Formula	Symmetry	Method	Remark	ΔHf [eV atom⁻¹]
InRu6La2Si3	Pmm2, no. 25	MACE-MPA-0 (machine-learned potential)	doubtful: it relaxed to a cell whose proportions differ from the given one's by over 8%	-0.45
NiPt2Fe3	P4/mmm, no. 123	LDA	not the ground state; doubtful: it includes the strain energy of another functional's geometry	0.02
Sn2OF5	C2/m, no. 12	PBE	doubtful: it includes the strain energy of another functional's geometry	-2.28
AlBAs2	P3m1, no. 156	MACE-MPA-0 (machine-learned potential)	doubtful: it includes the strain energy of another functional's geometry	0.20
ordered Ba0.5Sr0.5Hf0.5Ti0.5O3	Pmmm, no. 47	PBEsol	-	-3.35
MoGeSi	I4mm	SCAN	doubtful: it includes the strain energy of another functional's geometry	-0.30
La3AlO6	R32	PBEsol	-	-3.32
PdSe	P4_2/m, no. 84	PBEsol	-	-0.33